Computed values

Formula	Symmetry	Case	Functional	Theoretical band gap [eV]
Rb2LiAlF6	P-3m1	-3% biaxial strain in the (11-20) plane	DD-PBE0+SOC	13.32
CrAu4 intermetallic	C2/m, no. 12	+3% biaxial strain in the (001) plane	PBEsol+SOC	0.00
PbS2	P63mc	-	HSE06+D3(BJ)	0.69
MoGe (molybdenum germanide)	Pm-3m, no. 221	-	DFT-HSE06	0.00